Computed values

Formula & Symmetry & System & Method & Remark & Result \\
\hline
MgFePd6 & Cmcm & - & r2SCAN & - & mass density 10.08 g/cm3; mean nearest-neighbour distance 2.738 Å; lattice parameter along the a axis 5.541 Å; lattice parameter b 15.44 Å; lattice parameter c 5.535 Å \\
CuCo & Pmma & - & r2SCAN & - & magnetization M 0.9 μB/atom \\
Ti$_5$Ta & P$\bar{6}$2m & - & WC & - & N(E) within ~0.2 eV of E$_F$ 1.524 states/eV per atom \\
CdCN$_2$ & R$\bar{3}$m & +3.6% shear strain between [11-20] and [0001] & r2SCAN & - & E$_{strained}$ − E$_{unstrained}$ 0.611 meV per atom; shearing stress (τ) 0.382 GPa \\
RbNa2P & R3m & - & PBEsol & - & lowest Γ-point phonon frequency excluding acoustic modes (imaginary reported as negative) 55.49 cm⁻¹ \\
LiCd$_2$GaSe$_3$S & P1 & - & HSE06 & - & total energy minus that of the Cm configuration in which 67% of pairs are unlike 22.54 meV per atom \\
CsLaSn2O6 & P4/mmm & -1.5% uniaxial strain along [001] & r2SCAN & doubtful & orientationally averaged effective hole mass (harmonic average) 1.948 m₀ \\
Ti3RuZn2 & P4/mmm & - & MACE-MPA-0 (machine-learned potential) & - & lowest Γ-point phonon frequency excluding acoustic modes (imaginary reported as negative) 104.5 cm⁻¹ \\
Au$_2$CuSbS$_4$ & I$\bar{4}$2m & - & rMS-RPBEl & doubtful: it includes the strain energy of another functional's geometry & ΔE$_f$ 0.1 eV per atom \\
PtGe$_3$Ni$_2$Si$_3$ & Amm2 & at 8 GPa & PBEsol & - & volume 14 A^3/atom \\
C$_{18}$H$_{10}$Cl$_2$O$_2$S$_2$ & P$\bar{1}$ & at 1.5 GPa & r²SCAN+D3(BJ) & doubtful & electron band mass 4.86 m₀ \\
TaCoS2 & P21/c & at 6 GPa & PBEsol+DMFT & - & largest screened d-shell local moment in the paramagnetic phase 0.329 Bohr magnetons; maximum short-time (τ = 0) d-shell moment 1.444 Bohr magnetons; ratio of the quasiparticle effective mass to the band mass 1.443 \\
Nb$_2$Ti$_3$Mo$_4$ & P$\bar{3}$m1 & - & PBEsol & without LO-TO splitting & highest phonon wavenumber at q = 0 (without LO–TO splitting) 266 cm⁻¹ \\
Ru7Cu & Fm-3m & - & r2SCAN & - & ΔE$_f$ 0.3 eV per atom \\
Li7Mn5O12 & P2/m & -1% biaxial strain in the (100) plane & PBEsol & - & volume 8 A^3/atom \\
NbSn & Pm$\bar{3}$m & - & rVV10 & - & volume 21 A^3/atom \\